transition-state theory on ωB97M-V//r2SCAN+rVV10 gives the reaction RuO4 → RuO4 (which only trades O with the surface, and is left with no bond to it) on noncrystalline SiO2 with a surface Si-CH3 concentration of 4.1 per nm² (1.45 nm² cell, gas at 10 Pa) (remark: r2SCAN+rVV10 missed its lab check on sticking probabilities; a lower path may exist; a lower, reacted state exists; a product has no bond to the surface, and might desorb; its electronic state is in doubt; may include the release of crowding strain; one patch of a glass that a learned potential made; other bonds change too; the saddle may be that of another motion; the slab may have a lower form; with estimated vibrations) a log10 of the site-normalized net reaction rate in s⁻¹ at 150 °C, with competing channels neglected of -25.1, a log10 of the site-normalized net reaction rate in s⁻¹ at 250 °C, with competing channels neglected of -20.3, a log10 of the site-normalized net reaction rate in s⁻¹ at 350 °C, with competing channels neglected of -17.0 and a log10 of the site-normalized net reaction rate in s⁻¹ at 450 °C, with competing channels neglected of -14.5.